Computed values

1. YAgSe$_{2}$ [P-42$_{1}$m]: r²SCAN E$_{hull}$ 0.0 meV per atom, E$_{coh}$ 4.45 eV atom⁻¹, ρ 5.98 g/cc; vs lab value: YAgSe2 (orthorhombic, AgErSe2 type, P212121): density = 5.79 g/cm³ (X-ray density)